Simulation summary

- In dangling bond (backed by two P and one O) with Si in place of the In near the interface of Al2O3 on In-terminated InP(001), 0.4 Å into the InP from interface 1, its upper cation-terminated (001) face against Al₂O₃: HISS (remark: one site in one model; includes a wider rearrangement of the stack; the defect moves or rebonds away from this site; a hybrid's energy for a metal is a doubtful reference; not checked against measurements) passivation reaction energy (negative if exothermic) exchanging atoms with Si and tetragonal In (Fermi level at mid-gap of InP) 0.78 eV